Calculations on breakdown of Al(CH$_{3}$)$_{3}$* into Al(CH$_{3}$)$_{2}$* and CH$_{3}$* on an Mo(110) surface carrying a preadsorbed Br layer of 5.3 atoms per nm² (A = 1.12 nm²) with harmonic transition-state theory on r2SCAN+rVV10//rev-vdW-DF2 (remark: the same calculation in rev-vdW-DF2 missed its lab check on clean surfaces' barriers; the layer rearranges into a higher form than its reference, and a lower one may exist; an adsorbed state may be short-lived; may be too fast, as any rise to the separated fragments isn't counted) yield a 200 °C forward rate constant, log10(k/s⁻¹) of 10.4, a 300 °C forward rate constant, log10(k/s⁻¹) of 10.8 and a 400 °C forward rate constant, log10(k/s⁻¹) of 11.0.